Calculated properties

Pb2CoNbO6 (Fm-3m) by DFT-HSE06 => calculated band gap 2.70 eV
triiron boride (I-42m), (100)-plane biaxial strain: -1.2% by DFT-HSE06 => average DOS within approximately ±0.4 eV of the Fermi level 0.310 states/eV per atom, near-EF spin polarization -38.46 %, largest on-site spin moment 3.050 μB